Q: What does HSE06 give for O interstitial (O_i) near the interface, m-HfO2(001) on a-SiO2 (0.1 Å deep in monoclinic HfO2 as measured from interface 1, binding 1 O when charged +2 and 2 Si when charged -2) (remark: one site in one model; shallow levels aren't counted; includes a wider rearrangement of the stack; the defect moves or rebonds away from this site; its depth differs with its charge)?
A: The stable charge q for E_F at the VBM of monoclinic HfO2 is 2 e and the stable q for E_F = CBM of monoclinic HfO2 is -2 e.